Computed values

trigonal Ga3InSeTe3 [P3m1, no. 156], As on the Se site, 1 in every 4 substituted by r2SCAN+D3(BJ) (remark: doubtful: the moment doesn't fit the electron count, so bands are partly filled on this k-mesh) => theoretical largest energy gap near the Fermi level 0.367 eV, theoretical energy gap between occupied and unoccupied states 0.000 eV